Calculated properties

TASK on r2SCAN geometries gives SnO2 (P42/mnm) with V on 4.17% of the Sn sites (1.1×10²¹ cm⁻³) (periodic array of neutral dopants, at the undoped r2SCAN lattice, no spin-orbit coupling) (remark: not checked against measurements) a proportion of the CBM wavefunction residing on V of 0.7 % and a minority-minus-majority spin splitting of the conduction band minimum (CBM) of 0.008 eV.